DFT results

When the (110) face of Ta2Nb2CrN5 (I4mm) (8.6 Å thick) is calculated with DFT-PBEsol (remark: not the ground state), the electronic DOS in a window of about ±0.2 eV centered on the Fermi energy is 0.439 states/eV per atom, the DOS spin polarization near E_F is -4.08 % and the largest local magnetic moment (spin contribution) is 2.471 μ_B.
When a Pt-on-Pd substitution in PdCu6Zn (P-6m2) (1/6 substitution) is calculated with DFT-PBEsol, the electronic DOS in a window of about ±0.4 eV centered on the Fermi energy is 0.333 states/eV per atom.
When a neutral Ni antisite on the Pt site in a sheet of Pt3NiO8 (supercell of 36 atoms) is calculated with AM05, the E_vac − E_VBM is 7.2 eV.
When Ta4Pt5Zn (P4/mmm) is calculated with r²SCAN+SOC, the calculated energy gap is 0.0 eV.